At the GGA-PBEsol level, polar o-ZrO₂ with 12.5% of the cations replaced by Ti (Zr₂₈Ti₄O₆₄ SQS supercell, one configuration, matched to the polar phase's (001) plane at -2% biaxial strain, own lowest-energy orientation) (remark: not checked against measurements) shows an energy above the polar Pca2_1 film of -15.8 meV per formula unit.
At the GGA-PBEsol level, Be-doped polar orthorhombic ZrO₂ (Pca2₁) with Be on 3.12% of cation sites and charge-compensating vacancies on 1.56% of O sites (Zr₃₁BeO₆₃ SQS supercell, one configuration, matched to the polar phase's (111) plane at +2% biaxial strain, own lowest-energy orientation) (remark: not checked against measurements) shows an energy above the polar Pca2_1 film of -0.2 meV per formula unit.
At the r²SCAN level, Hf₀.₅Zr₀.₅O₂ in the orthorhombic Pbcn structure with 6.25% Y and 6.25% Ta substitution on the cation sublattice (Hf₁₄Zr₁₄Y₂Ta₂O₆₄ SQS supercell, one configuration, matched to the polar phase's (001) plane at 0% biaxial strain, own lowest-energy orientation) (remark: not checked against measurements) shows an energy above the polar Pca2_1 film of 54.5 meV per formula unit.
At the DFT-LDA level, monoclinic (P21/c) ZrO2 with Sn on 6.25% of the cation sites (clamped to the polar phase's (001) plane at -2% biaxial strain, in its own lowest orientation, one quasi-random Zr30Sn2O64 cell) (remark: not checked against measurements) shows an energy above the polar Pca2_1 film of -26.0 meV per formula unit.
According to DFT-LDA, antipolar orthorhombic (Pbca) ZrO₂ doped with 12.5 cat.% Ce (Zr₂₈Ce₄O₆₄ SQS supercell, one configuration, matched to the polar phase's (001) plane at -2% biaxial strain, own lowest-energy orientation) (remark: not checked against measurements) has an energy above the polar Pca2_1 film of -32.7 meV per formula unit.
According to r²SCAN, antipolar orthorhombic (Pbca) ZrO₂ doped with 6.25 cat.% La, charge-compensated by oxygen vacancies on 1.56% of the O sites (Zr₃₀La₂O₆₃ SQS supercell, one configuration, matched to the polar phase's (111) plane at 0% biaxial strain, own lowest-energy orientation) (remark: not checked against measurements) has an energy above the polar Pca2_1 film of -2.8 meV per formula unit.
According to GGA-PBEsol, polar orthorhombic (Pca21) Hf0.5Zr0.5O2 with Sc on 12.5% of the cation sites and compensating vacancies on 3.12% of the O sites (clamped to the polar phase's (111) plane at +2% biaxial strain, in its own lowest orientation, one quasi-random Hf14Zr14Sc4O62 cell) (remark: not checked against measurements; the polar phase is strongly distorted; the best-oriented polar phase is strongly distorted) has an energy above the polar Pca2_1 film of 0.0 meV per formula unit.
According to DFT-LDA, monoclinic (P21/c) Hf0.5Zr0.5O2 with Ce on 12.5% of the cation sites (clamped to the polar phase's (001) plane at +2% biaxial strain, in its own lowest orientation, one quasi-random Hf14Zr14Ce4O64 cell) (remark: not checked against measurements) has an energy above the polar Pca2_1 film of -48.6 meV per formula unit.
At the r2SCAN+rVV10 level, tetragonal (P42/nmc) HfO₂ doped with 12.5 at.% Ce (cation basis) (Hf₂₈Ce₄O₆₄ SQS supercell, one configuration, matched to the polar phase's (111) plane at 0% biaxial strain, own lowest-energy orientation) (remark: this method missed its lab check; the tetragonal cell is distorted, and is tetragonal only on average) shows an energy above the polar Pca2_1 film of 43.0 meV per formula unit.
According to r2SCAN+rVV10, the tetragonal (P42/nmc) phase of ZrO₂ doped with Er on 6.25% of cation sites, with 1.56% of the O sites vacant for charge compensation (Zr₃₀Er₂O₆₃ SQS supercell, one configuration, matched to the polar phase's (111) plane at +2% biaxial strain, own lowest-energy orientation) (remark: this method missed its lab check; the tetragonal cell is distorted, and is tetragonal only on average) has an energy above the polar Pca2_1 film of -9.0 meV per formula unit.
According to r²SCAN, polar orthorhombic (Pca21) HfO2 with Sc on 12.5% of the cation sites and compensating vacancies on 3.12% of the O sites (clamped to the polar phase's (111) plane at +2% biaxial strain, in its own lowest orientation, one quasi-random Hf28Sc4O62 cell) (remark: not checked against measurements) has an energy above the polar Pca2_1 film of 0.0 meV per formula unit.
At the DFT-LDA level, monoclinic (P21/c) ZrO2 (clamped to the polar phase's (011) plane at 0% biaxial strain, in its own lowest orientation) (remark: not checked against measurements) shows an energy above the polar Pca2_1 film of 71.3 meV per formula unit.
At the r2SCAN+rVV10 level, monoclinic P21/c HfO₂ with 6.25% cation-site Er doping and 1.56% of O sites vacant for charge compensation (Hf₃₀Er₂O₆₃ SQS supercell, one configuration, matched to the polar phase's (111) plane at 0% biaxial strain, own lowest-energy orientation) (remark: not checked against measurements; the monoclinic phase is strongly distorted) shows an energy above the polar Pca2_1 film of 43.1 meV per formula unit.
At the DFT-LDA level, polar Pca2₁ HfO₂ with cation-site fractions of 6.25% Y and 6.25% Nb (Hf₂₈Y₂Nb₂O₆₄ SQS supercell, one configuration, matched to the polar phase's (001) plane at 0% biaxial strain, own lowest-energy orientation) (remark: not checked against measurements) shows an energy above the polar Pca2_1 film of 0.0 meV per formula unit.
According to DFT-LDA, antipolar orthorhombic (Pbca) HfO₂ doped with 6.25 cat.% Mg, charge-compensated by oxygen vacancies on 3.12% of the O sites (Hf₃₀Mg₂O₆₂ SQS supercell, one configuration, matched to the polar phase's (111) plane at 0% biaxial strain, own lowest-energy orientation) (remark: not checked against measurements) has an energy above the polar Pca2_1 film of -9.5 meV per formula unit.
According to GGA-PBEsol, the tetragonal P42/nmc phase of Hf₀.₅Zr₀.₅O₂ with 3.12% of the O sublattice left vacant without charge compensation (Hf₁₆Zr₁₆O₆₂ SQS supercell, one configuration, matched to the polar phase's (111) plane at +2% biaxial strain, own lowest-energy orientation) (remark: the same calculation in r2SCAN+rVV10 missed its lab check; the tetragonal cell is distorted, and is tetragonal only on average) has an energy above the polar Pca2_1 film of 20.9 meV per formula unit.
At the r²SCAN level, monoclinic P21/c ZrO₂ with 6.25% cation-site Ca doping and 3.12% of O sites vacant for charge compensation (Zr₃₀Ca₂O₆₂ SQS supercell, one configuration, matched to the polar phase's (001) plane at +2% biaxial strain, own lowest-energy orientation) (remark: not checked against measurements; the polar phase is strongly distorted) shows an energy above the polar Pca2_1 film of -67.0 meV per formula unit.
At the GGA-PBEsol level, (Al, Nb) co-doped monoclinic HfO₂ (P21/c) with 6.25% Al and 6.25% Nb on the cation sites (Hf₂₈Al₂Nb₂O₆₄ SQS supercell, one configuration, matched to the polar phase's (001) plane at 0% biaxial strain, own lowest-energy orientation) (remark: not checked against measurements) shows an energy above the polar Pca2_1 film of -44.6 meV per formula unit.
According to r²SCAN, the tetragonal (P42/nmc) phase of ZrO₂ doped with Ga on 6.25% of cation sites, with 1.56% of the O sites vacant for charge compensation (Zr₃₀Ga₂O₆₃ SQS supercell, one configuration, matched to the polar phase's (001) plane at -3% biaxial strain, own lowest-energy orientation) (remark: the same calculation in r2SCAN+rVV10 missed its lab check) has an energy above the polar Pca2_1 film of -35.5 meV per formula unit.
According to r²SCAN, monoclinic (P21/c) HfO2 with Sn on 6.25% of the cation sites (clamped to the polar phase's (001) plane at 0% biaxial strain, in its own lowest orientation, one quasi-random Hf30Sn2O64 cell) (remark: not checked against measurements) has an energy above the polar Pca2_1 film of -46.6 meV per formula unit.
According to HSE06 on r2SCAN+rVV10 geometries, the tetragonal (P42/nmc) phase of HfO₂ doped with Ba on 6.25% of cation sites, with 3.12% of the O sites vacant for charge compensation (Hf₃₀Ba₂O₆₂ SQS supercell, one configuration, matched to the polar phase's (001) plane at +2% biaxial strain, own lowest-energy orientation) (remark: the same calculation in r2SCAN+rVV10 missed its lab check; the tetragonal cell is distorted, and is tetragonal only on average) has an energy above the polar Pca2_1 film of 3.7 meV per formula unit.
At the DFT-LDA level, t-phase Hf₀.₅Zr₀.₅O₂ (space group P42/nmc) (Hf₁₆Zr₁₆O₆₄ SQS supercell, one configuration, matched to the polar phase's (101) plane at -2% biaxial strain, own lowest-energy orientation) (remark: the same calculation in r2SCAN+rVV10 missed its lab check) shows an energy above the polar Pca2_1 film of 37.1 meV per formula unit.
At the r2SCAN+rVV10 level, Sr-doped polar orthorhombic Hf₀.₅Zr₀.₅O₂ (Pca2₁) with Sr on 6.25% of cation sites and charge-compensating vacancies on 3.12% of O sites (Hf₁₅Zr₁₅Sr₂O₆₂ SQS supercell, one configuration, matched to the polar phase's (001) plane at +2% biaxial strain, own lowest-energy orientation) (remark: not checked against measurements) shows an energy above the polar Pca2_1 film of -18.6 meV per formula unit.
According to r²SCAN, antipolar orthorhombic (Pbca) HfO2 with Y on 6.25% of the cation sites and compensating vacancies on 1.56% of the O sites (clamped to the polar phase's (001) plane at -1% biaxial strain, in its own lowest orientation, one quasi-random Hf30Y2O63 cell) (remark: not checked against measurements) has an energy above the polar Pca2_1 film of -16.2 meV per formula unit.